DFT results

At the ωB97M-V//ωB97X-D3(BJ) level, gaseous InCl2(py) (name: dichloro(pyridine)indium) (remark: not checked against measurements) shows an adiabatic IP of 6.44 eV.

According to ωB97M-V//ωB97X-D3(BJ), gaseous Ir(CO)2 (name: dicarbonyliridium) (remark: not checked against measurements; a ground state's spin is unsure; the ion may have a lower form) has an adiabatic IP of 8.48 eV.

According to B2GP-PLYP-D3(BJ)//ωB97X-D3(BJ), gaseous GaCl2(OiPr) (name: dichloro(isopropoxo)gallium) (remark: not checked against measurements; the ion is at best metastable) has an adiabatic IP of 9.76 eV.

At the ωB97M-V//ωB97X-D3(BJ) level, gaseous B(allyl)Me (name: (allyl)(methyl)boron) (remark: not checked against measurements) shows an adiabatic IP of 6.63 eV.

According to CCSD(T)//ωB97X-D3(BJ), gaseous RuO2 (name: ruthenium dioxide) (remark: not checked against measurements) has an adiabatic IP of 9.83 eV, a vertical electron affinity (VEA) of 2.09 eV, an adiabatic EA of 2.27 eV and a VDE (anion) of 2.20 eV.

At the ωB97M-V//ωB97X-D3(BJ) level, gaseous ZnEtBr (name: bromo(ethyl)zinc) (remark: not checked against measurements) shows an adiabatic IP of 9.38 eV, an adiabatic EA of 0.29 eV and a VDE (anion) of 1.32 eV.

At the ωB97M-V//ωB97X-D3(BJ) level, gaseous GeH2Cl2 (name: dichlorogermane) (remark: not checked against measurements) shows an adiabatic IP of 10.90 eV, an adiabatic EA of 0.98 eV and a VDE (anion) of 3.01 eV.

According to ωB97M-V//ωB97X-D3(BJ), gaseous RuO2(OH)2 (name: dihydroxodioxoruthenium) (remark: not checked against measurements) has an adiabatic IP of 10.28 eV and an adiabatic EA of 2.71 eV.

At the r2SCAN-D4//ωB97X-D3(BJ) level, gaseous Hf(OMe)4(NHMe2) (name: (dimethylamine)tetramethoxohafnium) (remark: not checked against measurements; DFT may falsely share the charge between the ion's pieces) shows an IE_ad (cation made up of loosely associated fragments) of 7.52 eV.

According to ωB97M-V//ωB97X-D3(BJ), gaseous WEtCl4 (name: tetrachloro(ethyl)tungsten) (remark: not checked against measurements) has an adiabatic IP of 8.23 eV.

According to ωB97M-V//ωB97X-D3(BJ), gaseous C6H7N2 (SMILES [NH]c1ccc(N)cc1) (remark: not checked against measurements) has an adiabatic IP of 6.62 eV.

According to CCSD(T)//ωB97X-D3(BJ), gaseous Fe(CO) (name: carbonyliron) (remark: a ground state's spin is unsure; the neutral has a lower form) has an adiabatic IP of 6.70 eV.

At the B2GP-PLYP-D3(BJ)//ωB97X-D3(BJ) level, gaseous GeClI (name: chloroiodogermylene) (remark: not checked against measurements) shows an adiabatic IP of 9.37 eV and an adiabatic EA of 1.65 eV.

According to B2GP-PLYP-D3(BJ)//ωB97X-D3(BJ), gaseous SiClI3 (name: chlorotriiodosilane) (remark: not checked against measurements) has an adiabatic ionization energy (rearranged cation) of 9.20 eV, a vertical electron affinity (VEA) of 0.58 eV, an adiabatic EA of 1.60 eV and a VDE (anion) of 2.64 eV.

At the B2GP-PLYP-D3(BJ)//ωB97X-D3(BJ) level, gaseous CClBr2I (name: dibromochloroiodomethane) (remark: not checked against measurements; the ion is at best metastable) shows an adiabatic ionization energy (rearranged cation) of 9.47 eV.

At the ωB97M-V//ωB97X-D3(BJ) level, gaseous SbH(vinyl) (name: hydrido(vinyl)antimony) (remark: not checked against measurements) shows an adiabatic IP of 7.78 eV.

According to ωB97M-V//ωB97X-D3(BJ), gaseous C6H4Br (SMILES Brc1[c]cccc1) (remark: not checked against measurements) has an adiabatic IP of 8.42 eV.

At the ωB97M-V//ωB97X-D3(BJ) level, gaseous C6H11 (SMILES [CH]1CCCCC1) (remark: not checked against measurements) shows an adiabatic IP of 6.91 eV.

At the PBE0-D3(BJ)//ωB97X-D3(BJ) level, gaseous CF3O (name: trifluoromethoxy radical) (remark: not checked against measurements; DFT may falsely share the charge between the ion's pieces) shows an adiabatic ionization energy (the cation is much stretched) of 12.75 eV.

According to ωB97M-V//ωB97X-D3(BJ), gaseous TiCl2Br2 (name: dibromodichlorotitanium) (remark: not checked against measurements) has an adiabatic IP of 10.44 eV.

According to PBE0-D3(BJ)//ωB97X-D3(BJ), gaseous RhFCl2 (name: dichlorofluororhodium) (remark: not checked against measurements; a ground state's spin is unsure) has an adiabatic IP of 10.37 eV, an adiabatic EA of 3.72 eV and a VDE (anion) of 4.54 eV.

At the B2GP-PLYP-D3(BJ)//ωB97X-D3(BJ) level, gaseous PCl2(NHtBu) (name: (tert-butylamino)dichlorophosphine) (remark: not checked against measurements; the ion is at best metastable) shows an adiabatic IP of 8.49 eV.

According to B2GP-PLYP-D3(BJ)//ωB97X-D3(BJ), gaseous AlH2(NMe2) (name: (dimethylamido)dihydridoaluminium) (remark: not checked against measurements) has an adiabatic IP of 8.11 eV.

According to ωB97M-V//ωB97X-D3(BJ), gaseous C7H8N (SMILES Cc1ccc([NH])cc1) (remark: not checked against measurements) has an adiabatic IP of 7.55 eV.